Computed values

LaCu2InO4 [P-3m1] by vdW-DF-C09 (remark: doubtful: the gap is so narrow that the bands may be inverted) -> orientationally averaged effective hole mass (harmonic average) 1.907 m_0
ordered In0.4Al0.6N [R3m] by PBEsol -> ΔE_f -0.76 eV atom⁻¹
MgNb2O6 [C2/m] by HSE12s+SOC -> orientationally averaged effective hole mass (harmonic average) 2.368 m_0
Cd3HgZn2Te6 [Cm] by r2SCAN -> calculated band gap 0.90 eV
Ag4HfTe3S [Cm] by SevenNet-0+D3(BJ) (machine-learned potential) -> min. optical phonon freq. at Γ (imag. as negative) 12.84 cm-1
Sr2CaCu [P4mm] by r2SCAN -> intrinsic resistivity at 300 K 21.6 μΩ-cm
ZrRuI6 [P31m] by r²SCAN+rVV10 -> lattice parameter along the a axis 7.157 Å, c-axis length 6.488 Å, mass density 5.503 g/cm³, average nearest-neighbour interatomic distance 2.743 Å
TiNb2Ta2N5 [P3m1], on the lattice of TiNb2Mo2N5 by vdW-DF3-opt2 -> electronic density of states near the Fermi level (within about 0.2 eV) 0.280 states/eV per atom
CsRb2MgBr5 [Immm], (100) plane strained biaxially by +1.5% by PBEsol -> total (electronic + ionic) dielectric constant 8.1
CaRuGa2 [P4/mmm] by optB88-vdW -> electronic density of states near the Fermi level (within about 0.2 eV) 0.337 states/eV per atom, ⟨v_F⟩ 5.021 10⁵ m/s
Sc3NbN4 [Cmmm] by r2SCAN -> ΔE_f -1.99 eV atom⁻¹
Ba2BiSbO6 [R-3], +2% biaxial strain in the (0001) plane, other dimensions held by DD-RSH-CAM -> calculated E_g (direct) 4.758 eV
ordered Hg0.75Zn0.25S0.75Se0.25 [Pm] by PBEsol -> incompressibility 60 GPa
LaHTeSe [Pm] by N12-SX -> calculated band gap 2.61 eV
Hf6NiGe2 [P-62m], +0.5% [0001] uniaxial strain by r2SCAN -> volume 19.0 Å³ per atom
FrBaF3 [R3c] by HSE06 -> highest zone-center phonon frequency of the computed cell 373.7 cm-1
CdZn3Hg2S5Se [Cm] by HSE06 -> volume 23.2 Å³ per atom
ZrSSe [P21/m] by rVV10 (remark: without LO-TO splitting) -> ω_max(Γ) 301 cm-1
PbSiN2 [I-42d], in the CaSiN2 lattice by r2SCAN -> calculated band gap 0.64 eV
VMo2 [I4/mmm] by r2SCAN -> electronic density of states near the Fermi level (within about 0.2 eV) 0.483 states/eV per atom, ⟨v_F⟩ 7.114 10⁵ m/s, orientationally averaged unscreened plasma frequency 7.136 eV, ab-plane unscreened plasma frequency 7.209 eV, ω_p ∥ c 6.986 eV, ρ × λ (directional average) 8.086 10⁻¹⁶ Ω m²
3R-WS2 [R3m], -1.6% uniaxial strain along [1-100] by GFN1-xTB (tight binding) (remark: doubtful: it relaxed to a cell whose proportions differ from the given one's by over 8%) -> calculated band gap 1.82 eV [experiment: unstrained WS2 (3R, R3m): optical gap = 2.07 eV]
CMo2 [P-3m1], (10-10) plane strained biaxially by +1.5% by HSE06 -> volume 12.5 Å³ per atom
Hf2Ti2Al3 [P6/mmm] by PET-OMat-S (machine-learned potential) -> volume 18.1 Å³ per atom
BeHg4Se5 [I-4] by PET-OMAD-S (machine-learned potential) -> incompressibility 54 GPa
Cu2MgSiS4 [Pc] by HSE12s -> CBM effective mass 0.26 m_0
LiBaBi [P63/mmc] by PBEsol -> Debye temperature from elastic constants 200.8 K
MnCo4Cd2In [Pmmm] by SevenNet-l3i5 (machine-learned potential) (remark: doubtful: it relaxed to a cell whose proportions differ from the given one's by over 8%) -> volume 14.7 Å³ per atom
Sr2GeSe4 [Ama2], -2.25% biaxial strain in the (001) plane, other dimensions held by PBEsol (remark: without LO-TO splitting) -> ω_max(Γ) 282 cm-1
Mg2PdH4 [I4/mmm] by MACE-MPA-0 (machine-learned potential) -> min. optical phonon freq. at Γ (imag. as negative) 135.5 cm-1
A15 V3Au [Pm-3n] by r2SCAN -> electronic density of states near the Fermi level (within about 0.2 eV) 1.600 states/eV per atom
RbLi2Sb [R-3m] by PBEsol -> CBM effective mass 0.19 m_0
Hf2CoN [Cmcm], -0.8% uniaxial strain along [010] by PBEsol (remark: without LO-TO splitting) -> ω_max(Γ) 510 cm-1